YbIn₃, (111) slab, about 8 Å thick, with Pb for the outermost In | r2SCAN meta-GGA (remark: doubtful) | workfunction 3.75 eV
Ba3SiO5 (I4/mcm), Na substituting for Si, 1 in 4 | GGA-PBEsol | total spin magnetic moment of the cell 3 μB | maximum site-projected spin moment 0.467 μB
Cs₅AgBr₄ (I4/mmm) | GGA-PBEsol | m_e* 0.41 m₀
HgGa₄As₄S (Cm), V_Ga⁰ defect (site 3 of 4), 30-atom cell, from the pure elements | DFT-LDA (remark: doubtful: it includes the strain energy of another functional's geometry) | ΔE_f 3.50 eV
Na₂AgAuTe₂ (P6̄m2) | rMGGAC | theoretical minimum direct band gap 0.235 eV
NiPt₂Ag₅ (Cmmm) | SevenNet-l3i5 (machine-learned potential) | G_VRH 30.63 GPa | Young's modulus (Voigt–Reuss–Hill average) 85.13 GPa | highest zone-center phonon frequency of the computed cell 183.4 cm-1 | alloy formation enthalpy from the Cmmm parent compounds Pt₃Ag₅ and Ni₃Ag₅ -0.789 meV atom⁻¹ | ν_H 0.390 | polycrystalline longitudinal elastic wave velocity v_l 3.694 km/s
Mg₃YCu₃ (P6₃/m) | GGA-PBEsol | formation energy per atom -0.11 eV/atom
MoVSe₂Te₂ (P3m1), Ga_Mo defect, 1 in 4 | r2SCAN+rVV10 (remark: doubtful) | unit-cell edge length a 3.509 angstrom | lattice parameter c 13.55 angstrom | average of the 6 shortest interatomic distances from the doping site 2.749 angstrom | change in average atomic volume 3.988 %
Lu₂C₃N₆ (R32) | HSE06 hybrid DFT | elastic modulus C44 29.61 GPa | ν_H 0.359 | polycrystalline longitudinal elastic wave velocity v_l 5.322 km/s | transverse wave speed c_T in a polycrystalline solid 2.497 km/s | θ_D^el 336.0 K
Ga₂AlSb₃ (P31m), Sn_Al defect, 1 in 6 | HSE06 hybrid DFT (remark: doubtful) | substitution energy 1.43 eV
Rb₂PdH₄ (I4/mmm) | SOGGA (remark: doubtful) | harmonic mean of the directional hole effective masses 7.382 m₀
KBr₃ (potassium tribromide) (P1̄) | r2SCAN meta-GGA (remark: doubtful: it includes the strain energy of another functional's geometry) | formation energy per atom -1.14 eV/atom